Calculated properties

* low-density amorphous structure of InGaZnO4 at 5.53 grams per cubic centimetre, O atom (bonded to 4 In; 2.71 Å from the defect) at an O vacancy holding one H (charge +1; as H on metal; the missing O was bonded to 4 In; nearest metals In at 2.2 Å, In at 2.3 Å, In at 2.5 Å, In at 2.5 Å and Ga at 3.5 Å): r2SCAN meta-GGA (remark: not checked against measurements; a learned potential made the glass; without the cell's charged background, about 0.2 eV higher per unit of positive charge; with the core hole its sign may differ) initial-state contribution to the O 1s binding energy shift from the average over O atoms in the defect-free film 0.06 eV, initial-state O 1s core-level binding energy shift relative to the same atom in the defect-free structure 0.11 eV